Compound & Space group & Functional & Net moment [μB/atom] \\
\hline
LaCsO$_2$ & P6$_3$/mmc & HSE06 & 0.00 \\
MgNaAs & Pnma & HSE06 & 0.00 \\
RhSeCl & C2/m & r2SCAN+rVV10 & 0.00 \\
PbTlAu$_4$Sb$_2$ & Pm & PBEsol & 0.00 \\
LiOsAl2 & P4/mmm & PBEsol & 0.00 \\
Pt$_3$Hg$_2$CaO$_6$ & P$\bar{3}$m1 & r2SCAN+rVV10 & 0.00 \\
CdPb$_6$TeO$_{10}$ & C222$_1$ & r²SCAN & 0.00 \\
SnCuPdMn & R$\bar{3}$m & r²SCAN & 1.07 \\
Y3H4Cl2 & P-3m1 & r2SCAN+rVV10 & 0.00 \\
AlLuF$_6$ & C2/m & r²SCAN & 0.00 \\
SnNaN & P6$_3$mc & r2SCAN+rVV10 & 0.00 \\
VTiLaO$_6$ & Cm & r²SCAN & 0.00 \\
Be$_2$CuPt & Fm$\bar{3}$m & PBE & 0.00 \\
Na3Al(PO4)2 & P-4c2 & r2SCAN+rVV10 & 0.00 \\
MgS$_2$ & R$\bar{3}$m & r²SCAN & 0.00 \\
NaCl-type thallium iodide & - & r2SCAN+rVV10 & 0.00 \\